Calculated properties

Compound, Space group, Case, Functional, Remark, Result
monoclinic At2BrCl5, Cm, -, r²SCAN+D3(BJ), doubtful: it relaxed to a cell whose proportions differ from the given one's by over 8%, B_0 12 GPa
Ti4Co7Ge6, Im-3m, -, GGA-PBEsol, "doubtful: the average over energy may be far from the value at the Fermi level itself, and can even change the other way", electronic DOS in a window of about ±0.4 eV centered on the Fermi energy 0.768 states/eV per atom
(1 1 0)-oriented cubic MgYPdAg surface, F-43m, slab thickness = 7.2 Å, v2-sregTM, doubtful, electronic DOS in a window of about ±0.2 eV centered on the Fermi energy 0.653 states/eV per atom
(0001)-oriented rhombohedral MoPd2 surface, R-3m, slab thickness = 13.4 Å, MACE-MPA-0 (machine-learned potential), -, E_surf 1.22 J/m^2
rhombohedral Pb3SnO6, R-3, -, HSEsol, -, computed min. direct gap 2.513 eV
Au2Ag7, P-31m, -, LDA, -, electronic DOS in a window of about ±0.4 eV centered on the Fermi energy 0.257 states/eV per atom
Sc8AgGa2, C2/m, "(110) surface, 8.9 Å film", r²SCAN, -, E_surf 1.40 J/m^2
monoclinic ScPb2BiO6, P21/c, -, HSE, -, volume 13.9 A^3/atom
(10-11)-oriented rhombohedral Ta6Zn7 surface, R-3m, slab thickness = 8.5 Å, r²SCAN+SOC, -, E_vac − E_F 4.14 eV
triclinic Li2Ga22Ge3, P1, near pair, r²SCAN, doubtful: it includes the strain energy of another functional's geometry, binding energy E_b of the defect pair (negative for attraction) -0.119 eV
rhombohedral Hf2ZrVN4, R3m, -, PBEsol+DMFT, -, maximum dynamically screened moment of a d shell in the paramagnetic state 1.878 μB; largest unscreened (instantaneous) d-shell local moment 2.392 μB
MgGeN2, P21/c, "(001) surface, 8.3 Å film", GGA-PBEsol, -, electron affinity χ 3.92 eV
(0 1 0)-oriented triclinic Pb7S5Se2 surface, P-1, slab thickness = 8.5 Å, SevenNet-l3i5 (machine-learned potential), -, E_surf 0.31 J/m^2
RuNiCu, Imm2, "(010) surface, 5.4 Å film", GGA-PBEsol, -, E_vac − E_F 5.08 eV
(0 0 1)-oriented monoclinic Fe2PdNi6 surface, C2/m, slab thickness = 14.3 Å, PBEsol+DMFT, -, maximum dynamically screened moment of a d shell in the paramagnetic state 2.615 μB; largest unscreened (instantaneous) d-shell local moment 2.798 μB
(1 1 1)-oriented cubic K2VBr6 surface, Fm-3m, slab thickness = 17.6 Å, HSE, doubtful, electron affinity χ 5.19 eV
CaSnO3, R-3, "(10-11) surface, 13.6 Å film", GGA-PBEsol, -, E_surf 1.36 J/m^2
Ag2Al2Se3Te, C2, "Sb substituting for Te, 1 in 4", mBJ, -, net spin magnetisation per cell 1 μB; highest spin magnetic moment among all atomic sites 0.270 μB
Ta3W2Ru, P4/mmm, "(110) surface, 6.8 Å film", vdW-DF2, doubtful: it includes the strain energy of another functional's geometry, E_surf 2.41 J/m^2
Mo3N2, R-3m, "(10-11) surface, 4.9 Å film", GGA-PBEsol, -, E_surf 2.62 J/m^2
monoclinic LaIrO4, P21/c, -, MACE-MPA-0 (machine-learned potential), -, E_form -2.05 eV per atom
(1 0 0)-oriented tetragonal MgLaZn2In surface, I-4m2, slab thickness = 8.8 Å, GGA-PBEsol, doubtful, electronic DOS in a window of about ±0.2 eV centered on the Fermi energy 0.678 states/eV per atom
Al2BP2As, I-4m2, "(100) surface, 5.5 Å film", optB86b-vdW, doubtful: it includes the strain energy of another functional's geometry, E_surf 1.06 J/m^2
trigonal Zr3TiSeTe7, P3m1, -, HSE12s, -, electronic DOS in a window of about ±0.4 eV centered on the Fermi energy 0.232 states/eV per atom
monoclinic KOsOCl4, C2/m, "free-standing 2D crystal, 1L nanosheet", HSE06+D3(BJ), doubtful, electronic DOS in a window of about ±0.2 eV centered on the Fermi energy 0.439 states/eV per atom; electron spin polarization in an energy window around E_F -65.07 %; highest spin magnetic moment among all atomic sites 0.232 μB
hexagonal NbC, P63/mmc, "neutral missing C atom (V(C)) (site 1 of 2), 48-atom supercell, Nb-rich conditions", r²SCAN+SOC, -, E_f -0.66 eV
tetragonal Zr2N2O, I4/mmm, -, GGA-PBEsol, without LO-TO splitting, maximum zone-center phonon frequency (no LO-TO splitting) 750 cm⁻¹
Cs2AgInCl6, I4/mmm, "Te substituting for Cl, 1 in 18", PBEsol+D3(BJ), doubtful: it includes the strain energy of another functional's geometry, ΔE_sub 3.41 eV
cubic TiSiO4, F-43m, "neutral Ti on the Si site (Ti(Si)), 24-atom cell, chemical potentials of the pure elements", SevenNet-0+D3(BJ) (machine-learned potential), -, E_f 0.25 eV
tetragonal CrNi3, P4/mmm, "neutral Cr on the Ni site (Cr(Ni)) (next to 12 Ni), periodic cell with 36 atoms", GGA-PBEsol, -, electronic DOS in a window of about ±0.4 eV centered on the Fermi energy 1.388 states/eV per atom; electron spin polarization in an energy window around E_F 0.64 %; net spin magnetisation per cell 1.973 μB; highest spin magnetic moment among all atomic sites 0.963 μB
RhZn2Al6, P-62m, "(10-10) surface, 12.3 Å film", GGA-PBEsol, -, E_vac − E_F 4.53 eV
monoclinic InGa3Al2As6, Pm, -, r²SCAN, -, unit cell dimension a 7.038 Å; b-axis lattice constant 4.060 Å; c 9.950 Å